{"formula": "PtRuCuAl", "sg": "Pmmm, no. 47", "case": "at 9 GPa", "xc": "GGA-PBE", "DOS near EF (about ±0.2 eV) [states/eV per atom]": 0.724}
{"formula": "Al2PSb", "sg": "P3m1", "xc": "MACE-MPA-0 (machine-learned potential)", "atomic volume [Å3/atom]": 25}
{"formula": "stannous oxide (SnO)", "case": "2D slab", "xc": "HSEsol", "conduction band minimum below the vacuum level [eV]": 2.2}
{"formula": "HfZrTi2S8", "sg": "C2/m, no. 12", "xc": "r2SCAN meta-GGA", "mean bond length between the Ti site and its 6 nearest neighbours [Å]": 2.446}
{"formula": "ordered TiGe0.5Si0.5", "sg": "P4/mmm, no. 123", "xc": "WC", "theoretical bandgap [eV]": 0.0}
{"formula": "HfTiSSe3", "sg": "P3m1, no. 156", "xc": "GGA-PBE", "theoretical bandgap [eV]": 0.0}
{"formula": "ordered Sn0.25Ge0.75", "sg": "P-4m2, no. 115", "xc": "WC", "atomic volume [Å3/atom]": 26}
{"formula": "Mg3CdGe2Si2N8", "sg": "P1, no. 1", "xc": "GGA-PBEsol", "conduction-band effective mass [m_e]": 0.29}
{"formula": "Sn3Ge5S3Se5", "case": "sheet", "xc": "GGA-PBE", "remark": "doubtful", "conduction band minimum below the vacuum level [eV]": 3.9}
{"formula": "GaAlO3", "sg": "R3c, no. 161", "case": "+1.5% biaxial strain in the (10-10) plane", "xc": "PET-OMAD-S (machine-learned potential)", "total energy per atom referenced to zero strain [meV atom⁻¹]": 5.308, "mean biaxial stress (tension positive) [GPa]": 6.022}
{"formula": "TiTa2W2Cr", "sg": "C2/m", "case": "+1.2% uniaxial strain along [100]", "xc": "GGA-PBEsol", "d_max from Ti to its first coordination shell [Å]": 2.597, "average Poisson strain [%]": -0.371}
{"formula": "Ti2CdPb", "sg": "Pmmm, no. 47", "case": "+1.5% biaxial strain in the (001) plane", "xc": "GGA-PBE", "atomic volume [Å3/atom]": 20}
{"formula": "GdZr2F11", "sg": "Ibam, no. 72", "xc": "PBE+U", "lattice parameter along the a axis [Å]": 7.829, "unit cell dimension b [Å]": 10.06, "unit-cell parameter c [Å]": 10.86}
{"formula": "ordered W0.5Mo0.5Te2", "sg": "Cm, no. 8", "case": "+1.6% uniaxial strain along [010]", "xc": "rev-vdW-DF2", "atomic volume [Å3/atom]": 26}
{"formula": "thiospinel cobalt(II,III) sulfide", "xc": "PET-OMat-S (machine-learned potential)", "ΔEf [eV per atom]": -0.4, "lab value": "formation enthalpy = -359.2 kJ/mol (298 K)"}
{"formula": "IrPtNi6Si8", "sg": "Pm, no. 6", "xc": "PET-OMat-S (machine-learned potential)", "remark": "without LO-TO splitting", "highest optical phonon frequency at Γ [1/cm]": 431}
{"formula": "Hf4CN3", "sg": "I4/mmm, no. 139", "xc": "SCAN", "remark": "doubtful: it includes the strain energy of another functional's geometry", "energy relative to the C2/m ordering with 46% unlike pairs [meV atom⁻¹]": -0.049}
{"formula": "TlCrSe2O8", "sg": "C2/m, no. 12", "xc": "r2SCAN meta-GGA", "maximum spin magnetic moment on a single atom [Bohr magnetons]": 2.860}
{"formula": "PbSi2C2Sn", "sg": "P3m1, no. 156", "case": "on the lattice of GeSi2C2Sn", "xc": "GGA-PBEsol", "DOS near EF (about ±0.2 eV) [states/eV per atom]": 0.266}
{"formula": "monostrontium ruthenate (SrRuO3)", "sg": "Imma, no. 74", "xc": "GGA-PBE", "DOS near EF (about ±0.4 eV) [states/eV per atom]": 0.481, "electron spin polarization in an energy window around EF [%]": -28.37, "maximum spin magnetic moment on a single atom [Bohr magnetons]": 1.252, "lab value": "SrRuO3 (perovskite, Pnma): ordered moment = 1.4 μB (for Ru, neutron diffraction)"}
{"formula": "ordered Hf0.5Zr0.5O2", "sg": "P-4m2, no. 115", "case": "+0.5% biaxial strain in the (001) plane", "xc": "GGA-PBE", "lowest q = 0 optical phonon frequency ν_opt (minus sign if imaginary) [1/cm]": 53.41}
{"formula": "SnGe2N4", "sg": "R3m, no. 160", "xc": "rev-vdW-DF2", "theoretical bandgap [eV]": 0.8}
{"formula": "LiBiTi2O6", "sg": "R3", "xc": "r2SCAN meta-GGA", "conduction-band effective mass [m_e]": 1.66}
{"formula": "ordered W0.25Mo0.75S2", "sg": "Pmm2, no. 25", "xc": "PET-OMat-S+D3(BJ) (machine-learned potential)", "bulk modulus K [GPa]": 60}